Computed values

When Pd3Pt5In4 (P-1) is calculated with SevenNet-0 (machine-learned potential), the mean atomic volume is 17.2 Å3/atom.